Calculated properties

Formula  Case  Theory  Remark  Lowest-lying phonon scattering resonance frequency, phase-shift derived, sharp or broad [THz]
cubic diamond (C)  Mn substitutional, charge -1  PBEsol (partly with r2SCAN force constants) + T-matrix  not checked against measurements; from a small supercell, whose images affect the defect strongly  8.5